{"formula": "rock-salt MnO", "xc": "r2SCAN+U shifted to the HSE06 gap", "photon energy at which the direct absorption coefficient reaches 10 μm⁻¹ [eV]": 4.70, "direct optical absorption coefficient α at λ = 589 nm [per μm]": 0.00, "theoretical maximum power conversion efficiency of a 0.5 μm thick solar cell from direct absorption [%]": 0.5}
{"formula": "AgRhSe4", "sg": "#10", "xc": "DFT (r2SCAN)", "bulk modulus B_0 [GPa]": 48}
{"formula": "TiPtCu2Zn", "sg": "#11", "xc": "DFT (r2SCAN)", "average interband ε₂ between 800 and 2500 nm": 35}
{"formula": "ordered SrGa0.5Al1.5", "sg": "#25", "xc": "DFT (r2SCAN)", "minimum gallium–aluminum bond distance d_min [Å]": 2.53, "closest Al–Al contact distance [Å]": 2.58, "minimum strontium–aluminum bond distance d_min [Å]": 3.49, "minimum strontium–gallium bond distance d_min [Å]": 3.51}